DFT results

| Crystal | Symmetry | System | Functional | Remark | Result |
|---|---|---|---|---|---|
| ZrO2 | Pca21 | (110) surface, 3.6 Å film | LDA | - | ionization energy 6.3 eV |
| Ti5In | Amm2 | (010) surface, 8.8 Å film | r²SCAN | - | E_surf 1.8 J/m² |
| cubic Mg6TiO8 | Fm-3m, no. 225 | - | HISS | - | theoretical maximum gap around the Fermi energy 6.489 eV; theoretical E_gap (HOMO-LUMO) 6.489 eV |
| Ca2Pt4CuSi3 | P-4m2 | neutral Cu-on-Si antisite (4-fold site), 30-atom cell, from the pure elements | GGA-PBEsol | - | defect formation enthalpy ΔHf 1.2 eV |
| monoclinic ZrTa5Mo6 | C2/m, no. 12 | neutral zirconium-on-molybdenum antisite defect (ZrMo) (14-fold site), 24-site supercell | r2SCAN+SOC | - | density of electronic states g(E) within roughly 0.4 eV on either side of the Fermi level 0.889 states/eV per atom |
| tetragonal Hf4CoBi2 | I4/mcm, no. 140 | - | r2SCAN+rVV10 | - | ΔEf -0.3 eV per atom |
| Rb2CaBr4 | C2/m | Se substituting for Br (next to 2 Ca), 1 in 20 | HSE06 | - | energy of substitution 2.5 eV |
| Fe5Pt | R-3m | (11-20) surface, 7.7 Å film | HSE06 | not the ground state | WF 3.9 eV |
| Y5SnS4 | I4/m | - | r2SCAN+D3(BJ)-ATM | - | average volume per atom 23 Å³ per atom |
| Pd3In2Sb | - | thin (110)-oriented layer, slab thickness of about 12 Å, surface indexed in the ordered cell | MS-PBEl | - | WF 4.3 eV |
| orthorhombic CuAgHgSiSe2Te2 | Aem2, no. 39 | - | MACE-MPA-0+D3(BJ) (machine-learned potential) | doubtful: the cell and its end members may not have kept one structure | mixing enthalpy with respect to Aem2 Cu2HgSiSe2Te2 and Aem2 Ag2HgSiSe2Te2 -13.14 meV per atom |
| monoclinic HfZr2MoC4 | C2/m, no. 12 | - | r²SCAN | doubtful: it includes the strain energy of another functional's geometry | ΔEf -0.8 eV per atom |
| ReB2-type WB2 | P63/mmc | - | GGA-PBEsol | - | ΔEf -0.4 eV per atom |
| InBiSe2 | R-3m | (10-10) surface, 11.0 Å film | HSE06 | - | theoretical energy band gap 0.6 eV |
| tetragonal Ti6C2N | P42/mnm, no. 136 | (100) slab, 9.9 Å thin film | GGA-PBEsol | - | density of electronic states g(E) within roughly 0.2 eV on either side of the Fermi level 0.722 states/eV per atom |
| hexagonal Ni2Si | P-62m, no. 189 | (10-10) slab, 11.1 Å thin film | r²SCAN | - | average nearest-neighbour interatomic distance 2.308 angstrom; slab thickness between the outermost nuclei 9.489 angstrom; minimum interatomic distance 2.269 angstrom |